Calculated properties

When Nb2O5 (space group I4/mmm, #139) is calculated with SevenNet-0+D3(BJ) (machine-learned potential), the E_form is -2.38 eV atom⁻¹. When Nb2O5 (phase not stated) is measured, the formation enthalpy is -2.821 eV/atom (298 K).

When Rb2Fe3HfF12 (space group C2/m, #12) is calculated with PBE+U, the E_form is -3.15 eV atom⁻¹.